Simulation summary

Within r2SCAN+rVV10, Li$_{2}$EuGeS$_{4}$ in I$\bar{4}$2m is found to have a crystallographic density D$_{x}$ of 3.77 g cm⁻³, an energy relative to the most stable decomposition products of -27 meV per atom and a cohesive energy of the solid of 4.18 eV atom⁻¹. Measurements on it find a density of 3.694 g/cm³ (tetragonal, 173 K, calculated from X-ray cell).